Calculated properties

Q: What does DFT (r2SCAN) give for IrTa (space group Pmma)?
A: The width of the energy window where the principal components of Re ε differ in sign is 0.00 eV, the chroma is 1, the L* colour parameter is 77, the a* is 0.00, the b* is 0.00 and the lowest of the three principal plasma energies is 4.47 eV.

Task: estimate the DFT (r2SCAN) result for LuPPt (space group P6̄m2).
Answer: width of the energy window where the principal components of Re ε differ in sign 0.00 eV, chroma 6, L* colour parameter 72, a* 1, b* 6 and lowest of the three principal plasma energies 4.55 eV